twinned bicrystal of MnP-type NiSi with nitrogen in the interstices of its (101) twin boundary, with 0.99 solute atoms per square nanometre / r²SCAN (remark: not checked against measurements; a lower structure may exist) / ΔE$_{seg}$, most stable site, referenced to the like site in bulk NiSi (negative for binding) -1.10 eV